DFT results

Crystal  Symmetry  Case  Method  Remark  Result
Ca3PdIn3Ge2  P31m  neutral indium-site vacancy (V_In), supercell of 27 atoms  HSE  -  density of states within about 0.4 eV of the Fermi level 0.332 states/eV per atom
AuCuSn2  P1  gallium substitutional on tin (Ga_Sn) (site 3 of 6), substituted fraction x = 1/12  vdW-DF2  -  density of states within about 0.4 eV of the Fermi level 0.354 states/eV per atom
Fe2CoGe  F-43m  -  r²SCAN  -  density of states within about 0.4 eV of the Fermi level 0.583 states/eV per atom; spin polarisation near the Fermi level -26.03 %; largest spin moment on one atom 2.784 μB
Hf5NiSb3  P63/mcm  neutral interstitial nitrogen (N_i), supercell of 36 atoms  r²SCAN  -  density of states within about 0.4 eV of the Fermi level 0.535 states/eV per atom
MgZr3  Pmmn  neutral magnesium-site vacancy (V_Mg), supercell of 32 atoms  GGA-PBEsol  -  density of states within about 0.4 eV of the Fermi level 1.137 states/eV per atom
Ni3C  R-3c  Cl substituting for C, 25% Cl  r2SCAN+rVV10  -  density of states within about 0.4 eV of the Fermi level 0.614 states/eV per atom
TaMo7  R-3m  -  r2SCAN+SOC  -  density of states within about 0.4 eV of the Fermi level 0.488 states/eV per atom
HfCu8In3  P3m1  -  r2SCAN+SOC  -  density of states within about 0.4 eV of the Fermi level 0.313 states/eV per atom
Fe2TeSeS2  Pm  -  r²SCAN  -  density of states within about 0.4 eV of the Fermi level 0.321 states/eV per atom; energy of mixing from FeSeS and FeTeS in the P2/m structure 13.42 meV/atom
Mo2SnSe6  Cm  neutral selenium antisite on the molybdenum site (Se_Mo) (site 2 of 2), supercell of 27 atoms  BEEF-vdW  doubtful: the cells may differ in a second way, such as a distortion that only some of them made, so their differences needn't come from the stated change  density of states within about 0.4 eV of the Fermi level 0.338 states/eV per atom
TiTaPt2Al4  Pmm2  neutral Ti vacancy, 32-atom cell  HSE  -  density of states within about 0.4 eV of the Fermi level 0.454 states/eV per atom
Ga2NAs  Cm  -  r²SCAN  -  density of states within about 0.4 eV of the Fermi level 0.072 states/eV per atom
Y2IrPd3Ga4  P-4m2  aluminum substitutional on gallium (Al_Ga) (site 2 of 3), substituted fraction x = 1/12  r2SCAN+SOC  -  density of states within about 0.4 eV of the Fermi level 0.517 states/eV per atom
Ag5Cu3  C2/m  Mn substituting for Cu (12-fold site), 1 in 9  HSE  doubtful  density of states within about 0.4 eV of the Fermi level 0.220 states/eV per atom
Zr2PtSi2  C2/m  titanium substitutional on zirconium (Ti_Zr), substituted fraction x = 1/14  r2SCAN+SOC  -  density of states within about 0.4 eV of the Fermi level 0.518 states/eV per atom
ZrTi4NbN6  P3m1  -  GGA-PBEsol  -  density of states within about 0.4 eV of the Fermi level 0.401 states/eV per atom
InBP2  R3m  S substituting for P (next to 3 B), 6.25% S  HSE  doubtful: the cells may differ in a second way, such as a distortion that only some of them made, so their differences needn't come from the stated change  density of states within about 0.4 eV of the Fermi level 0.135 states/eV per atom
Hf2Rh  Fd-3m  -  rVV10  -  density of states within about 0.4 eV of the Fermi level 0.925 states/eV per atom
YSc2Rh3  P4/mmm  Ir substituting for Rh (13-fold site), 1 in 12  GGA-PBEsol  -  density of states within about 0.4 eV of the Fermi level 0.439 states/eV per atom
SrScAs  P4/nmm  neutral As vacancy, 48-atom cell  r²SCAN  -  density of states within about 0.4 eV of the Fermi level 0.816 states/eV per atom
CoPtCu12  R-3  -  GGA-PBEsol  not the ground state  density of states within about 0.4 eV of the Fermi level 0.511 states/eV per atom; spin polarisation near the Fermi level -33.22 %; largest spin moment on one atom 1.220 μB; energy of mixing from PtCu6 and CoCu6 in the R-3 structure 2.958 meV/atom
WIrO6  Fm-3m  molybdenum substitutional on tungsten (Mo_W), substituted fraction x = 1/4  DFT-LDA  doubtful  density of states within about 0.4 eV of the Fermi level 0.506 states/eV per atom
ScPd14Zn  P4/mmm  gold substitutional on palladium (Au_Pd) (site 2 of 5), Au doping level: 3.57%  HSE  -  density of states within about 0.4 eV of the Fermi level 0.703 states/eV per atom
Ta  Im-3m  substitutional yttrium impurity (Y_Ta), Y doping level: 1.85%  HSE  -  density of states within about 0.4 eV of the Fermi level 1.087 states/eV per atom
Zr8C3N4O  R-3m  boron substitutional on carbon (B_C), substituted fraction x = 1/6  HSE  -  density of states within about 0.4 eV of the Fermi level 0.217 states/eV per atom
Hf2Zr7  P-62m  -  HISS  -  density of states within about 0.4 eV of the Fermi level 0.729 states/eV per atom
RhCo5Pt2  I4/mmm  neutral platinum-site vacancy (V_Pt), supercell of 32 atoms  GAM  -  density of states within about 0.4 eV of the Fermi level 1.133 states/eV per atom; spin polarisation near the Fermi level -71.61 %; net spin moment of the cell 44.88 μB; largest spin moment on one atom 1.988 μB
CaCu2Ga3  P6/mmm  palladium substitutional on copper (Pd_Cu), substituted fraction x = 1/12  r²SCAN  -  density of states within about 0.4 eV of the Fermi level 0.258 states/eV per atom
TiAu  P4/mmm  hafnium substitutional on titanium (Hf_Ti), substituted fraction x = 1/16  r²SCAN  -  density of states within about 0.4 eV of the Fermi level 1.162 states/eV per atom
In3GaBi4  P-43m  Sn substituting for Ga, 1 in 4  r2SCAN+SOC  -  density of states within about 0.4 eV of the Fermi level 0.366 states/eV per atom
LaTa2Ir2  I4/mmm  neutral lanthanum-site vacancy (V_La), supercell of 25 atoms  r2SCAN+SOC  -  density of states within about 0.4 eV of the Fermi level 0.615 states/eV per atom
Hf3Te2  I4/mmm  tin substitutional on hafnium (Sn_Hf) (10-fold site), substituted fraction x = 1/15  HSE06+D3(BJ)  -  density of states within about 0.4 eV of the Fermi level 0.340 states/eV per atom